DFT results

formula & space group & case & functional & remark & E$_{surf}$ [J m-2] \\
\hline
Ga5As2Sb3 & Imm2 & (100) surface, 4.2 Å film & DFT (r2SCAN) & - & 0.48 \\
Ti2CSi & Imm2 & (100) surface, 7.3 Å film & DFT (PBEsol) & - & 2.28 \\
orthorhombic B$_{3}$N$_{2}$P (1 0 0) & Imm2 & 8.3 Å thick film & DFT (PBE) & doubtful: it includes the strain energy of another functional's geometry & 0.85 \\
orthorhombic PdNiGe$_{2}$ (0 1 0) & Pmc2$_{1}$ & 12.0 Å thick film & DFT (r2SCAN) & - & 1.56 \\
InSb-I (1 1 0) & - & 11.7 Å thick film & PET-OMat-S (machine-learned potential) & - & 0.35 \\
zinc-blende AlP (1 1 0) & F$\bar{4}$3m & 15.5 Å thick film & DFT (r2SCAN) & doubtful: it includes the strain energy of another functional's geometry & 1.05 \\
monoclinic ordered Sr$_{0.25}$Ca$_{0.75}$O (0 1 0) & C2/m & 8.6 Å thick film & PBE+D3 & doubtful: it includes the strain energy of another functional's geometry & 1.70 \\
tetragonal ordered CdS$_{0.5}$Se$_{0.5}$ (1 1 0) & P4/mmm & 11.1 Å thick film & WC & doubtful: it includes the strain energy of another functional's geometry & 0.31 \\
CaGe2 & P63mc & (10-10) surface, 13.8 Å film & DFT (PBEsol) & - & 0.98 \\
Mg2Pb & Fm-3m & (111) surface, 4.0 Å film & MACE-MPA-0 (machine-learned potential) & - & 0.47 \\
antifluorite Li$_{2}$Te (1 1 1) & - & 11.3 Å thick film & vdW-DF-cx & doubtful: it includes the strain energy of another functional's geometry & 0.39 \\
trigonal Al$_{5}$GaAs$_{6}$ (10$\bar{1}$0) & P31m & 6.1 Å thick film & DFT (PBE) & - & 0.68 \\
tetragonal Ga$_{2}$AlNAs$_{2}$ (1 0 0) & I$\bar{4}$m2 & 7.5 Å thick film & DFT (LDA) & doubtful: it includes the strain energy of another functional's geometry & 0.83 \\
wurtzite ZnO (10$\bar{1}$0) & - & 8.4 Å thick film & PBEsol+D3(BJ) & - & 1.57 \\
fcc Ir (1 1 0) & Fm$\bar{3}$m & 6.8 Å thick film & DFT (LDA) & doubtful: it includes the strain energy of another functional's geometry & 3.46 \\
orthorhombic ordered Ge$_{0.5}$Si$_{0.5}$O$_{2}$ (0 1 0) & Cmmm & 12.4 Å thick film & DFT (PBEsol) & doubtful: it includes the strain energy of another functional's geometry & 1.14 \\
orthorhombic PtNiAl$_{2}$ (1 0 0) & Pmn2$_{1}$ & 6.2 Å thick film & PET-OMat-S (machine-learned potential) & - & 1.56 \\
trigonal GaAl$_{2}$Sb$_{3}$ (11$\bar{2}$0) & P3m1 & 8.8 Å thick film & DFT (r2SCAN) & doubtful: it includes the strain energy of another functional's geometry & 0.61 \\
tetragonal RuPdNiSi$_{6}$ (1 0 0) & I4mm & 7.8 Å thick film & DFT (PBE) & - & 1.06 \\
gamma-TiCu & P4/nmm & (100) surface, 10.9 Å film & DFT (PBE) & - & 2.00 \\
hexagonal ReRu$_{3}$ (0001) & P6$_{3}$/mmc & 6.5 Å thick film & DFT (r2SCAN) & doubtful: it includes the strain energy of another functional's geometry & 2.82 \\
tetragonal CdZn$_{2}$S$_{3}$ (1 0 0) & I$\bar{4}$m2 & 5.9 Å thick film & PBEsol+D3(BJ) & doubtful: it includes the strain energy of another functional's geometry & 0.83 \\
TiTaO4 & I41md & (110) surface, 9.5 Å film & DFT (r2SCAN) & doubtful: it includes the strain energy of another functional's geometry & 1.14 \\
rhombohedral Pt$_{2}$Cu$_{3}$ (10$\bar{1}$1) & R$\bar{3}$m & 4.6 Å thick film & DFT (PBEsol) & - & 2.07 \\
tetragonal Ta$_{3}$Ga$_{2}$ (1 0 0) & P4/mbm & 10.3 Å thick film & PET-MAD-S 1.6 (machine-learned potential) & - & 2.91 \\
arsenopyrite FeAsS (0 0 1) & - & 5.2 Å thick film & DFT (LDA) & doubtful & 1.36 \\
monoclinic NiCu$_{6}$ (0 0 1) & C2/m & 7.6 Å thick film & DFT (r2SCAN) & doubtful: it includes the strain energy of another functional's geometry & 1.86 \\
argutite (GeO$_{2}$) & - & (0 0 1)-oriented surface, 8.7 Å thick film & PBE+rVV10L & doubtful: it includes the strain energy of another functional's geometry & 2.09 \\
cubic KF (0 0 1) & Fm$\bar{3}$m & 10.6 Å thick film & SCAN & doubtful: it includes the strain energy of another functional's geometry & 0.24 \\
monoclinic Ti$_{5}$NbN$_{6}$ (1 0 0) & C2/m & 9.0 Å thick film & DFT (PBE) & doubtful: it includes the strain energy of another functional's geometry & 2.66 \\
hexagonal Be$_{2}$YN$_{2}$Br (11$\bar{2}$0) & P$\bar{6}$m2 & 9.4 Å thick film & PET-OMat-S (machine-learned potential) & doubtful: the cells may differ in a second way, such as a distortion that only some of them made, so their differences needn't come from the stated change & -0.84 \\
trigonal Cd$_{4}$As$_{2}$S (11$\bar{2}$0) & P3m1 & 6.7 Å thick film & PET-OMat-S (machine-learned potential) & - & 0.19 \\